Computed values

When SiGe in P-3m1 is calculated with DFT-PBE, the lowest ω_opt(Γ) (< 0 if imaginary) is 74.75 cm^-1. We ran SevenNet-l3i5 (machine-learned potential) on inverse perovskite La3InN and found that its lowest ω_opt(Γ) (< 0 if imaginary) is 45.92 cm^-1. When MgZnCl4 in #12 (+1.6% biaxial strain parallel to (100)) is calculated with PBE+D3(BJ), the lowest ω_opt(Γ) (< 0 if imaginary) is 87.56 cm^-1. We ran DFT-PBEsol on In2AlP3 in #164 and found that its lowest ω_opt(Γ) (< 0 if imaginary) is 81.00 cm^-1.